Q: What does rMS-RPBEl give for a (111) thin film of Mn3 Sb1 (thickness of about 9 Å, with substitution of the outermost Mn by Fe)?
A: The DOS within ~0.2 eV of E_F is 0.571 states/eV per atom, the spin polarization near E_F is -20.81 % and the maximum site-projected spin moment is 2.459 Bohr magnetons.

Task: estimate the hybrid DFT (HSE06) result for the (100) surface of LiLaSn2 (Cmcm) (11.3 Å film).
Answer: DOS within ~0.2 eV of E_F 0.346 states/eV per atom

Task: estimate the r²SCAN+SOC result for the (11-20) face of As1 Ga1 Hf4 N2 (P-6m2) (4.9 Å thick film).
Answer: DOS within ~0.2 eV of E_F 0.482 states/eV per atom

Q: What does DFT (PBEsol) give for Pt6 Si1 Y2 (R-3m)?
A: The DOS within ~0.2 eV of E_F is 0.343 states/eV per atom, the modulus of rigidity (Hill average) is 66.25 GPa, the Young's modulus E in the Hill approximation is 178.2 GPa, the elastic tensor component C11 is 299.9 GPa, the elastic tensor component C12 is 125.8 GPa and the elastic tensor component C13 is 150.1 GPa.

Q: What does r²SCAN+SOC give for Rh1 Ta1 (P4/mmm)?
A: The DOS within ~0.2 eV of E_F is 0.724 states/eV per atom and the mean Fermi velocity ⟨v_F⟩ is 6.255 10⁵ m/s.

Q: What does hybrid DFT (HSE06) give for the (110) surface of TiRh8 (I4/mmm) (5.7 Å film)?
A: The DOS within ~0.2 eV of E_F is 1.042 states/eV per atom.

Q: What does DFT (r2SCAN) give for the (010) face of anticotunnite magnesium silicide (6.3 Å thick film)?
A: The DOS within ~0.2 eV of E_F is 0.331 states/eV per atom.

Q: What does DFT (PBEsol) give for the (010) face of Al4 Nb1 Ni2 Ta1 (Cm) (3.8 Å thick film)?
A: The DOS within ~0.2 eV of E_F is 0.802 states/eV per atom.

Q: What does DFT (PBEsol) give for the (100) face of Ba1 Ir1 Rh1 Sn2 (P4/nmm) (6.9 Å thick film)?
A: The DOS within ~0.2 eV of E_F is 0.587 states/eV per atom.

Task: estimate the vdW-DF-cx result for the (100) face of manganese aluminum (Pmma) (21.3 Å thick film).
Answer: DOS within ~0.2 eV of E_F 0.689 states/eV per atom, spin polarization near E_F -33.84 % and maximum site-projected spin moment 2.667 Bohr magnetons

Task: estimate the DFT (PBEsol) result for the (110) face of Hf2 Nb2 Zn1 (I4/mmm) (7.0 Å thick film).
Answer: DOS within ~0.2 eV of E_F 1.093 states/eV per atom

Task: estimate the HSE03 result for the (110) face of Al1 Rh2 Ta1 (P4/mmm) (10.2 Å thick film).
Answer: DOS within ~0.2 eV of E_F 0.529 states/eV per atom